compound	symmetry	case	theory	remark	calculated band gap [eV]	experimental value
TiLiO2(001) surface	No. 141	6.3 Å thick	DFT (PBEsol)	-	0.00	-
BiCu4Sb3S8	No. 6	-	HSEsol	-	1.33	-
ordered W0.5Mo0.5O2	No. 8	sheet, thickness 1 layer	DFT (PBE)	-	1.16	-
PbCsICl2	No. 123	-	DFT (r2SCAN)	-	1.90	-
CsRbSnBr3I3	C2	-	PBE0	-	1.88	-
Ga3Al3P2As3Sb	No. 8	-	DFT (LDA)	-	0.68	-
ordered In0.6Ga0.4P0.6As0.4	No. 44	-	DFT (PBEsol)	-	0.29	-
Al3Ga3InYN8	No. 6	-	DFT (PBEsol)	-	1.90	-
Cd8S4Te3Se	P3m1	-	PBEsol+D3(BJ)	doubtful: the gap is so narrow that the bands may be crossed or inverted	0.09	-
antimony tritelluride	No. 166	sheet, thickness 1 layer	DFT (LDA)	-	0.76	bulk Sb2Te3 (R-3m): band gap 0.3 eV (300 K)
TiSiC2(11-20) surface	No. 156	9.7 Å thick	HSEsol	-	1.74	-
AgCu2Al3	P2/m	-	DFT (r2SCAN)	-	0.00	-